First-principles data

formula  symmetry  theory  remark  net magnetic moment [μB/atom]
Ac₂Pd₂Hg  Pmmn  r2SCAN+rVV10  -  0.00
MgGa2Se4  I-4  r2SCAN+rVV10  -  0.00
EuAgP  P63/mmc  r2SCAN meta-GGA  -  2.33
ThAl₃  P6₃/mmc  r2SCAN meta-GGA  -  0.00
MgCo6P4  P-6m2  r2SCAN meta-GGA  the magnetic order is undecided  0.18
La2Th3N5  I4/mmm  r2SCAN+rVV10  -  0.00
Ba₂PtH₆  I4/mmm  r2SCAN meta-GGA  -  0.00
ZrCuAl₃  P4/mmm  r2SCAN meta-GGA  -  0.00